{"formula": "tetragonal YbGa4", "sg": "I4/mmm", "xc": "r2SCAN meta-GGA", "mean imaginary dielectric constant ε₂ due to interband transitions at wavelengths of 800 to 2500 nm": 44}